First-principles data

La2B4O9 (space group #2) was studied in HSE06, where its volume equals 10.3 Å³/atom.